Calculated properties

## Al3Ta (I4/mmm, no. 139), D0₂₂, compression along [110] with every stress except the axial one relaxed
PBEsol results
true compressive stress at 0.8% compression: 2.56 GPa
true compressive stress at 2% compression: 6.76 GPa
true compressive stress at 4% compression: 14.8 GPa
true compressive stress at 6% compression: 24.3 GPa
true compressive stress at 8% compression: 35.4 GPa
true compressive stress at 10% compression: 48.6 GPa

## AlNi (Pm-3m, no. 221), under uniaxial compression along [100], all other stress components relaxed
RPBE results
remark: past the first instability in r2SCAN
true compressive stress at 10% compression: 17.0 GPa

## ZnO (P63mc, no. 186), wurtzite, uniaxial compression along [10-10], all other stress components relaxed
RPBE results
true compressive stress at 0.8% compression: 0.92 GPa
true compressive stress at 2% compression: 2.30 GPa
true compressive stress at 4% compression: 4.42 GPa
true compressive stress at 6% compression: 6.38 GPa
true compressive stress at 8% compression: 8.17 GPa
true compressive stress at 10% compression: 9.67 GPa

## CoAl (Pm-3m), in compression along [100], other stresses relaxed
RPBE results
remark: past the first instability in r2SCAN
true compressive stress at 8% compression: 24.9 GPa
true compressive stress at 10% compression: 33.9 GPa
true compressive stress at 12% compression: 44.0 GPa
true compressive stress at 14% compression: 55.5 GPa
true compressive stress at 16% compression: 67.9 GPa
true compressive stress at 18% compression: 79.8 GPa